First-principles data

Li$_{2}$AgBiBr$_{6}$ [C2]
functional: r2SCAN meta-GGA
optical permittivity ε$_{opt}$: 4.41

hafnium oxydifluoride [P4/mmm]
functional: r2SCAN meta-GGA
optical permittivity ε$_{opt}$: 2.71
min. optical phonon freq. (Γ point): -68 1/cm
wavenumber of the highest vibrational mode at the Brillouin zone center with TO–LO splitting: 897 1/cm